{"compound": "Mo2Ga3B2 (molybdenum gallium boride)", "space_group": "Cmmm", "system": "(010)-oriented surface", "method": "r²SCAN+rVV10", "specific surface energy [J/m2]": 0.6}
{"compound": "three-coordinated nitrogen with a neighboring niobium atom in a 2 nm HfO2 dielectric with a 1.6 nm SiO2 underlayer", "method": "PBEsol", "EOT [nm]": 2.05}